Computed values

When NbCo2Zn (Fm-3m) is calculated with DFT-r2SCAN, the largest local spin moment inside an integration sphere is 1.37 μ_B. When CsLiYCl5 (C2/c) is calculated with r²SCAN+rVV10, the distance to the convex hull is 59 meV/atom, the atomization energy per atom is 4.14 eV/atom and the volumetric mass density is 2.74 g/cm^3. When NaAg2Cl5 (Cmcm) is calculated with r²SCAN+rVV10 shifted to the HSE06 gap, the long-wavelength index of refraction is 3.11, the ε_∞ is 9.68, the optical birefringence (λ → ∞) is 2.774, the birefringence (λ = 589 nm) is 1.995, the E_onset (direct absorption, α = 1/μm) is 1.44 eV and the calculated absorption onset energy minus bandgap is 0.17 eV. When Ca3ScAl8 (P3m1) is calculated with DFT-r2SCAN, the density of electronic states at ε_F is 0.48 per eV per atom.